First-principles data

formula & symmetry & system & theory & result \\
\hline
Mg₂TeSO₈ & P-4m2 & - & r2SCAN meta-GGA & calculated bandgap energy 3.87 eV \\
Cu₂NiRh(010) & C2/m & film thickness 5.1 Å & SevenNet-l3i5 (machine-learned potential) & surface energy 1.93 J m-2 \\
Ga₂Ni₄La₃(010) & C2/m & film thickness 4.2 Å & r2SCAN meta-GGA & WF 2.77 eV \\
PoGa₂Se₄(100) & I4/m & film thickness 7.5 Å & HSE06 hybrid DFT & calculated lowest direct bandgap 2.348 eV \\